Simulation summary

| Crystal | Symmetry | Case | experimental value | Method | Result |
|---|---|---|---|---|---|
| CaGa2SiN4 | I-42m | at a pressure of 6 GPa | - | r2SCAN | a 4.925 Å; c-axis lattice parameter 7.395 Å; density ρ 4.881 g/cm³; average nearest-neighbor distance 1.858 Å; minimum distance from Ga to its nearest neighbors 1.969 Å; d_max from Ga to its first coordination shell 1.969 Å |
| TiPt2Se4Te2 | P-3m1 | -2% uniaxial strain along [11-20] | - | r²SCAN+D3(BJ) | a 3.787 Å; c-axis lattice parameter 16.77 Å; density ρ 8.155 g/cm³; average nearest-neighbor distance 2.574 Å; minimum distance from Pt to its nearest neighbors 2.536 Å; d_max from Pt to its first coordination shell 2.628 Å |
| Na2CdSSe | Cm | - | - | r2SCAN | a 7.701 Å; b lattice parameter 4.447 Å; c-axis lattice parameter 6.917 Å; density ρ 3.778 g/cm³; average nearest-neighbor distance 2.689 Å; average distance between Se and its 7 nearest neighbours 2.969 Å |
| LaTi2Pd2 | Fmmm | - | - | r2SCAN | a 6.276 Å; b lattice parameter 6.272 Å; c-axis lattice parameter 10.58 Å; density ρ 7.138 g/cm³; average nearest-neighbor distance 2.736 Å; average distance between Pd and its 5 nearest neighbours 2.595 Å |
| Cu3Sn | P63/mmc | - | Cu3Sn (phase not stated): density 8.9 g/cm³ (298 K) | r2SCAN | a 5.536 Å; c-axis lattice parameter 4.240 Å; density ρ 9.129 g/cm³; average nearest-neighbor distance 2.610 Å |
| AlBAsSb | R3m | - | - | r2SCAN | a 3.870 Å; c-axis lattice parameter 19.67 Å; density ρ 4.577 g/cm³; average nearest-neighbor distance 2.331 Å |
| Ir3Cu | Pmmm | - | - | r2SCAN | a 2.710 Å; b lattice parameter 3.766 Å; c-axis lattice parameter 5.343 Å; density ρ 19.50 g/cm³; average nearest-neighbor distance 2.649 Å |
| Sr2Ru2NiIrAs4 | C222 | - | - | r2SCAN | a 5.715 Å; b lattice parameter 12.05 Å; c-axis lattice parameter 5.721 Å; density ρ 7.824 g/cm³; average nearest-neighbor distance 2.575 Å; minimum distance from Ru to its nearest neighbors 2.411 Å |